First-principles data

At the PET-OMat-S+D3(BJ) (machine-learned potential) level, a sheet of TiS2I2 (C2/m) (1L nanosheet) shows a cleavage energy E_cl of 0.26 J m⁻².